{"compound": "substitutional F on the O site in amorphous In-Zn-O (In:Zn = 1:3)", "system": "avg. over sites", "method": "HISS", "remark": "a learned potential made the glass; not checked against measurements; the sites that gave a value needn't be typical; some of the neutral vacancies are shallow in r2SCAN, and may ionise in a larger cell", "Fermi level, counted upwards from the conduction band minimum, at which the ion takes two electrons and parts into a neutral O vacancy and a distant ion (charge +1) [eV]": 0.61}
{"compound": "one He atom on free-standing graphene with a divacancy rebuilt as three pentagons and three heptagons", "system": "at the saddle point for passage through the sheet", "method": "r2SCAN+rVV10", "largest harmonic wavenumber from the guest-only partial Hessian (sheet frozen) [cm⁻¹]": 1554, "guest harmonic frequency ω (mode 2 in descending order, sheet held rigid) [cm⁻¹]": 1216, "imaginary vibrational frequency along the pathway with the membrane atoms frozen [cm⁻¹]": 725}